First-principles data

Rb3Ce2YSe6 (space group C2/m, no. 12) by r²SCAN+rVV10 -> number of 4p electrons per selenium atom in filled states 4.9, centre of gravity of the occupied Se 4p states with respect to the top of the valence band -2.67 eV
HfTiMnRh (space group F-43m) by DFT (r2SCAN) -> number of 5d electrons per hafnium atom in filled states 3.1, occupied Hf 5d band centre relative to E_F -2.90 eV, number of 3d electrons per titanium atom in filled states 2.8, occupied Ti 3d band centre relative to E_F -2.34 eV, number of 3d electrons per manganese atom in filled states 6.1, occupied Mn 3d band centre relative to E_F -1.48 eV
Na8CmSi6O18 (space group R-3m, no. 166) by DFT (r2SCAN) -> number of 2p electrons per oxygen atom in filled states 5.2, centre of gravity of the occupied O 2p states with respect to the top of the valence band -2.66 eV
Rb4La3NpSe8 (space group R-3m, no. 166) by r²SCAN+rVV10 -> number of 4p electrons per rubidium atom in filled states 6.0, centre of gravity of the occupied Rb 4p states with respect to the top of the valence band -11.31 eV, number of 5d electrons per lanthanum atom in filled states 1.7, number of 4f electrons per lanthanum atom in filled states 0.2, centre of gravity of the occupied La 4f states with respect to the top of the valence band -1.78 eV, number of 6d electrons per neptunium atom in filled states 1.9
VPd6Pt2 (space group Fmmm) by DFT (r2SCAN) -> number of 3d electrons per vanadium atom in filled states 3.6, occupied V 3d band centre relative to E_F -2.59 eV, number of 4d electrons per palladium atom in filled states 9.3, occupied Pd 4d band centre relative to E_F -2.91 eV, number of 5d electrons per platinum atom in filled states 9.0, occupied Pt 5d band centre relative to E_F -3.41 eV
Heusler Ru2MnSn by DFT (r2SCAN) -> number of 5p electrons per tin atom in filled states 2.7, occupied Sn 5p band centre relative to E_F -4.09 eV
Ba2BiAs2 (space group Cmmm) by r²SCAN+rVV10 -> number of 4s electrons per arsenic atom in filled states 1.8, occupied As 4s band centre relative to E_F -10.61 eV, number of 4p electrons per arsenic atom in filled states 4.0, occupied As 4p band centre relative to E_F -2.81 eV
Fe3IrPt6 (space group P2_1/m, no. 11) by DFT (r2SCAN) -> number of 3d electrons per iron atom in filled states 6.5, occupied Fe 3d band centre relative to E_F -3.57 eV, number of 5d electrons per iridium atom in filled states 8.0, occupied Ir 5d band centre relative to E_F -3.38 eV, number of 5d electrons per platinum atom in filled states 9.0, occupied Pt 5d band centre relative to E_F -3.74 eV
Ba2CdB6O12 (space group R-3, no. 148) by DFT (r2SCAN) -> number of 5p electrons per barium atom in filled states 5.9, centre of gravity of the occupied Ba 5p states with respect to the top of the valence band -10.20 eV, number of 4d electrons per cadmium atom in filled states 10, centre of gravity of the occupied Cd 4d states with respect to the top of the valence band -5.59 eV, number of 2p electrons per boron atom in filled states 1.1, centre of gravity of the occupied B 2p states with respect to the top of the valence band -5.00 eV
LiSr2(CN2)Br3 (space group Fd-3m, no. 227) by DFT (r2SCAN) -> number of 2p electrons per carbon atom in filled states 1.9, centre of gravity of the occupied C 2p states with respect to the top of the valence band -4.27 eV, number of 2p electrons per nitrogen atom in filled states 4.1, centre of gravity of the occupied N 2p states with respect to the top of the valence band -2.36 eV, number of 4p electrons per bromine atom in filled states 5.7, centre of gravity of the occupied Br 4p states with respect to the top of the valence band -1.86 eV
Ba2SrMoO6 (space group I4/m) by DFT (r2SCAN) -> number of 5p electrons per barium atom in filled states 5.9, centre of gravity of the occupied Ba 5p states with respect to the top of the valence band -10.76 eV, number of 4d electrons per molybdenum atom in filled states 3.3, centre of gravity of the occupied Mo 4d states with respect to the top of the valence band -3.71 eV, number of 2p electrons per oxygen atom in filled states 5.1, centre of gravity of the occupied O 2p states with respect to the top of the valence band -1.59 eV
Sb (space group I41/amd) by r²SCAN+rVV10 -> number of 5s electrons per antimony atom in filled states 1.8, occupied Sb 5s band centre relative to E_F -9.17 eV, number of 5p electrons per antimony atom in filled states 3.1, occupied Sb 5p band centre relative to E_F -3.31 eV
Sb6O7(SO4)2 (space group Ccc2, no. 37) by DFT (r2SCAN) -> number of 3p electrons per sulfur atom in filled states 1.2, centre of gravity of the occupied S 3p states with respect to the top of the valence band -6.37 eV
Rb3BeCl5 (space group I4/mcm, no. 140) by r²SCAN+rVV10 -> number of 4p electrons per rubidium atom in filled states 6.0, centre of gravity of the occupied Rb 4p states with respect to the top of the valence band -8.57 eV, number of 3p electrons per chlorine atom in filled states 5.6, centre of gravity of the occupied Cl 3p states with respect to the top of the valence band -1.25 eV
Fe3Rh12Pt (space group P4/mmm) by DFT (r2SCAN) -> number of 3d electrons per iron atom in filled states 6.4, occupied Fe 3d band centre relative to E_F -3.67 eV, number of 4d electrons per rhodium atom in filled states 8.2, occupied Rh 4d band centre relative to E_F -2.89 eV, number of 5d electrons per platinum atom in filled states 8.8, occupied Pt 5d band centre relative to E_F -3.96 eV
Sr2HgO2At2 (space group C2/m, no. 12) by r²SCAN+rVV10 -> number of 5d electrons per mercury atom in filled states 9.7, centre of gravity of the occupied Hg 5d states with respect to the top of the valence band -6.32 eV, number of 2p electrons per oxygen atom in filled states 5.3, centre of gravity of the occupied O 2p states with respect to the top of the valence band -2.18 eV, number of 6p electrons per astatine atom in filled states 5.7, centre of gravity of the occupied At 6p states with respect to the top of the valence band -1.60 eV
ZrTi2Al (space group P4/mmm) by DFT (r2SCAN) -> number of 4d electrons per zirconium atom in filled states 3.4, occupied Zr 4d band centre relative to E_F -1.76 eV, number of 3d electrons per titanium atom in filled states 2.8, occupied Ti 3d band centre relative to E_F -1.46 eV, number of 3p electrons per aluminum atom in filled states 2.5, occupied Al 3p band centre relative to E_F -2.49 eV
SrPdGa (space group Pbcm, no. 57) by DFT (r2SCAN) -> number of 4d electrons per palladium atom in filled states 9.4, occupied Pd 4d band centre relative to E_F -3.33 eV, number of 4s electrons per gallium atom in filled states 1.3, occupied Ga 4s band centre relative to E_F -6.37 eV, number of 4p electrons per gallium atom in filled states 2.5, occupied Ga 4p band centre relative to E_F -2.53 eV
BaSr2SnO5 (space group Immm, no. 71) by DFT (r2SCAN) -> number of 5p electrons per barium atom in filled states 5.9, centre of gravity of the occupied Ba 5p states with respect to the top of the valence band -11.26 eV, number of 5s electrons per tin atom in filled states 0.6, centre of gravity of the occupied Sn 5s states with respect to the top of the valence band -6.06 eV, number of 5p electrons per tin atom in filled states 0.9, centre of gravity of the occupied Sn 5p states with respect to the top of the valence band -3.30 eV
RbTl2NbO4 (space group Pmn2_1, no. 31) by r²SCAN+rVV10 -> number of 4d electrons per niobium atom in filled states 2.7, centre of gravity of the occupied Nb 4d states with respect to the top of the valence band -3.55 eV, number of 2p electrons per oxygen atom in filled states 4.9, centre of gravity of the occupied O 2p states with respect to the top of the valence band -2.52 eV
ZrFe2Si2 (space group I4/mmm, no. 139) by DFT (r2SCAN) -> number of 4d electrons per zirconium atom in filled states 3.3, occupied Zr 4d band centre relative to E_F -2.73 eV, number of 3d electrons per iron atom in filled states 6.8, occupied Fe 3d band centre relative to E_F -3.04 eV, number of 3p electrons per silicon atom in filled states 3.1, occupied Si 3p band centre relative to E_F -4.17 eV
La4RhAg3 (space group P4/mmm) by DFT (r2SCAN) -> number of 4d electrons per silver atom in filled states 9.7, occupied Ag 4d band centre relative to E_F -5.10 eV
Sr3Ni2Ga9 (space group Immm, no. 71) by DFT (r2SCAN) -> number of 3d electrons per nickel atom in filled states 8.9, occupied Ni 3d band centre relative to E_F -1.86 eV, number of 4s electrons per gallium atom in filled states 1.2, occupied Ga 4s band centre relative to E_F -6.46 eV, number of 4p electrons per gallium atom in filled states 2.3, occupied Ga 4p band centre relative to E_F -3.11 eV
La2NiPtSi4 (space group Amm2, no. 38) by DFT (r2SCAN) -> number of 5d electrons per lanthanum atom in filled states 2.3, occupied La 5d band centre relative to E_F -2.73 eV, number of 4f electrons per lanthanum atom in filled states 0.2, occupied La 4f band centre relative to E_F -2.13 eV, number of 3d electrons per nickel atom in filled states 8.9, occupied Ni 3d band centre relative to E_F -1.91 eV